Formula & Symmetry & System & Functional & Remark & Result \\
\hline
MnS$_2$Se$_2$V$_2$ & C2/m & uud spin arrangement & HSE12s & - & maximum atom-resolved spin moment 4.253 μ_B \\
SSb$_2$Te$_2$ & Cm & at 3 GPa & PBE0@PBE & - & calculated energy band gap 1.0 eV \\
AuCs & Pm$\bar{3}$m & at 2 GPa & rev-vdW-DF2 & - & average electron effective mass 0.23 m_0 \\
GaSc$_3$ & Pm$\bar{3}$m & - & TPSS & doubtful: it includes the strain energy of another functional's geometry & ΔE (vs. P63/mmc phase) 14.42 meV/atom \\
TaSn & P63/mmc & - & PET-OMAD-S (machine-learned potential) & without LO-TO splitting & highest phonon wavenumber at q = 0 (without LO–TO splitting) 240 1/cm \\
Mn5Pt4Au & P4/mmm & spins ferromagnetic & GGA-PBEsol & - & DOS near E$_F$ (about ±0.4 eV) 0.624 states/eV per atom; spin polarization near the Fermi level -19.15 %; maximum atom-resolved spin moment 3.875 μ_B \\
C$_{17}$H$_{15}$NO$_4$ & P1 & under biaxial strain of -2% in the (001) plane & rVV10 & - & total energy per atom referenced to zero strain 0.229 meV/atom; mean biaxial stress (tension positive) -0.270 GPa \\
C10H12N2 & P21/c & at 1 GPa & evGW@r2SCAN & - & calculated E$_g$ (direct) 6.811 eV \\